DFT results

Compound; Case; Functional; Remark; Thermochemical threshold at 0 K [eV]
the gas-phase ion-pair formation e⁻ + ZnH(tBu) → Zn(tBu)⁺ + H⁻ + e⁻; -; CCSD(T)//ωB97X-D3(BJ); not checked against measurements; 9.10
dissociative attachment of an electron to an isolated Mg(SH) molecule yielding SH⁻ and atomic Mg; -; PBE0-D3(BJ)//ωB97X-D3(BJ); not checked against measurements; -0.10
gas-phase dissociative electron attachment e⁻ + Zr(MeCp)2Me → Zr(MeCp)Me + MeCp⁻; -; r2SCAN-D4//ωB97X-D3(BJ); not checked against measurements; 2.90
gas-phase dissociative ionization e⁻ + AlMe2Et → AlMe2⁺ + C2H5 + 2 e⁻; -; ωB97M-V//ωB97X-D3(BJ); not checked against measurements; 9.36
loss of Cl⁻ from NiCl2(PH3) on gas-phase electron attachment to leave neutral NiCl(PH3); -; B2GP-PLYP-D3(BJ)//ωB97X-D3(BJ); not checked against measurements; -1.28
TaI3 + I⁺ + 2e⁻ channel in the electron ionization of gas-phase TaI4; -; CCSD(T)//ωB97X-D3(BJ); "not checked against measurements; includes a large, rough spin-orbit shift; a ground state's spin is unsure"; 13.31
the gas-phase ion-pair formation e⁻ + PCl2(NEtMe) → PCl2⁻ + NEtMe⁺ (rearranged) + e⁻; -; B2GP-PLYP-D3(BJ)//ωB97X-D3(BJ); not checked against measurements; 6.72
reaction SiFBrI2(g) + e⁻ → SiFI2⁺(g) + Br⁻(g) + e⁻; -; CCSD(T)//ωB97X-D3(BJ); not checked against measurements; 8.03
gas-phase dissociative electron attachment e⁻ + TaCl3(OMe) → TaCl3 + OCH3⁻; -; r2SCAN-D4//ωB97X-D3(BJ); "not checked against measurements; a ground state's spin is unsure"; 3.03
the gas-phase dissociative electron attachment e⁻ + CHF2CF2CH2F → CHF2CF2⁻ + CH2F; parent molecule: 1,1,2,2,3-pentafluoropropane; r2SCAN-D4//ωB97X-D3(BJ); not checked against measurements; 2.29
loss of I⁻ from AlH2I on gas-phase electron attachment to leave neutral AlH2; -; r2SCAN-D4//ωB97X-D3(BJ); not checked against measurements; 0.55
gas-phase dissociative ionization e⁻ + BH2(OSiMe3) → BH2⁺ + OSiMe3 + 2 e⁻; -; PBE0-D3(BJ)//ωB97X-D3(BJ); not checked against measurements; 14.79